At the HSE06 hybrid DFT level, Ca$_3$SbP (C2/m) shows a computed least direct gap of 2.00 eV, a computed band gap with spin-orbit coupling of 1.22 eV and a computed least direct gap with spin-orbit coupling of 1.97 eV.

At the r2SCAN meta-GGA level, CaPt$_5$Ge$_2$ (Immm) shows a quadrupole coupling size (Ge) of 46.7 MHz and a highest NQR line (Ge) of 7.68 MHz.

At the r2SCAN+rVV10 level, Sr$_2$Pd$_4$AuBi$_3$ (P-4m2) shows a volume of 24 Å³ per atom.

At the r2SCAN meta-GGA level, La2In3Ge2 (C2/m) shows a states at the Fermi level of 0.37 per eV per atom.

According to r2SCAN meta-GGA, Cu2TeS (P-4m2) has a volume of 21 Å³ per atom.

According to r2SCAN+SOC, Ba$_2$SrAs$_4$ (Fdd2) has a valence spin splitting of 14 meV, a valence spin splitting coefficient α of 0.25 eV Å and a conduction spin splitting of 0.00 meV.

According to r2SCAN+U+rVV10 shifted to the HSE06 gap, RbCoMnCl$_6$ (P1) has a refractive index at 589 nm (at 43° from c) of 1.73, a refractive index at 589 nm (at 47° from c) of 2.01 and a refractive index at 589 nm (at 28° from b) of 2.41.

According to r2SCAN meta-GGA, Hf2CoSi2 (C2/m) has a mean Bader basin volume (Hf) of 14.2 Å³, a mean Bader basin volume (Co) of 13.8 Å³ and a mean Bader basin volume (Si) of 17.4 Å³.